First-principles data

crystal & space group & case & method & remark & result \\
\hline
Ba2IrZnO6 & Fm-3m & - & MACE-MPA-0 (machine-learned potential) & not the ground state & heat of formation -1.88 eV per atom \\
Be2PbZnTe4 & P3m1 & on the lattice of Be2HgZnTe4 & PBEsol+U & - & lowest Γ-point phonon frequency excluding acoustic modes (imaginary reported as negative) -28.37 cm⁻¹ \\
Mg$_{2}$CdAu$_{3}$Zn$_{2}$ & Immm, #71 & - & SevenNet-0 (machine-learned potential) & - & Hill shear modulus 12.67 GPa; Young's modulus (Voigt–Reuss–Hill average) 35.86 GPa; Voigt-Reuss-Hill Poisson ratio ν$_{VRH}$ 0.415; longitudinal acoustic velocity (polycrystalline average) 2.918 km/s; speed of sound (shear waves, polycrystal) 1.110 km/s; elastic Debye temperature θ$_{D}$ 143.5 K \\
Cd$_{3}$Hg$_{2}$S$_{4}$Te & Imm2, #44 & - & PBEsol & - & Hill shear modulus 14.91 GPa; Young's modulus (Voigt–Reuss–Hill average) 41.10 GPa; Voigt-Reuss-Hill Poisson ratio ν$_{VRH}$ 0.378; longitudinal acoustic velocity (polycrystalline average) 3.500 km/s; speed of sound (shear waves, polycrystal) 1.552 km/s; elastic Debye temperature θ$_{D}$ 174.5 K \\
ZrSn$_{2}$Se$_{6}$ & C2/m, #12 & - & OFR2 & - & computed energy gap 0.16 eV \\
Hf$_{2}$Pt$_{3}$ & I4/mmm, #139 & - & SCAN+rVV10 & - & V/N 16.9 Å3/atom \\
Rb$_{3}$ClIBr & Imm2, #44 & - & PBEsol & - & mean electronic dielectric constant ε$_{∞}$ 2.634; n$_{∞}$ (orientational average) 1.623 \\
LiZrPtIn & F-43m & - & PBEsol & - & computed energy gap 1.18 eV \\
BaPtInSn$_{2}$ & Imm2, #44 & +1.6% biaxial strain parallel to (001), zero out-of-plane strain & r2SCAN & without LO-TO splitting & maximum zone-center phonon frequency (no LO-TO splitting) 161 cm⁻¹ \\
Ge$_{5}$Sn$_{3}$ & P$\bar{4}$m2, #115 & - & HSE06 & doubtful: it includes the strain energy of another functional's geometry & heat of formation 0.08 eV per atom \\
YZnSbO & P4/nmm, #129 & - & r2SCAN & - & electron effective mass m* 0.89 m_e \\
CrPd$_{2}$Ni$_{3}$P$_{3}$ & Amm2, #38 & - & rVV10 & - & magnetization M 0.18 μB/atom \\
Nb$_{4}$N$_{5}$ & I4/m, #87 & +1.5% uniaxial deformation along [100] & HSE06 & without LO-TO splitting & maximum zone-center phonon frequency (no LO-TO splitting) 677 cm⁻¹ \\
InGa$_{5}$Sb$_{6}$ & R3, #146 & - & MS-PBEl & - & heat of formation -0.12 eV per atom \\
Ba$_{2}$Mg$_{2}$As$_{2}$O & I4/mmm, #139 & - & HSE06 & - & lowest Γ-point phonon frequency excluding acoustic modes (imaginary reported as negative) 70.41 cm⁻¹ \\
SnSi3O8 & Immm & - & LDA & - & computed minimum direct band gap 3.698 eV \\